[PBE] GaSb, 2D form (remark: doubtful): D(E) averaged from about 0.2 eV below to about 0.2 eV above EF = 0.194 states/eV per atom
[r2SCAN] ordered Sn0.2Ge0.1Si0.7 (R3m), +3% biaxial strain in the (0001) plane, other dimensions held: D(E) averaged from about 0.2 eV below to about 0.2 eV above EF = 0.026 states/eV per atom, strain energy per atom = 22.98 meV atom⁻¹, average in-plane stress (tensile positive) = 5.050 GPa